Calculated properties

r2SCAN+U gives F1 H1 Mg1 O11 Si4 V2 in P-1 a G of 26 GPa and a Young's modulus of 68 GPa.

r2SCAN+rVV10 gives Cl2 Hf1 I2 in P2/c a G of 8 GPa and a Young's modulus of 19 GPa.

r2SCAN+U gives CaPbV2O8 in Pnnm a G of 34 GPa and a Young's modulus of 87 GPa.

r2SCAN+rVV10 predicts that ordered In0.25Al0.75Sb in Pmm2 has a G of 29 GPa and a Young's modulus of 75 GPa.